r2SCAN predicts that Eu₂Ir₃Ga₉ (space group Cmcm) has a maximum sphere-projected spin moment of 6.70 μB and an energy of the lowest competing magnetic order relative to the lowest altermagnetic order of -0.2 meV per magnetic atom.

r2SCAN+U predicts that FeNbO4 (space group C2/m) has a m_e* of 3.90 m_0.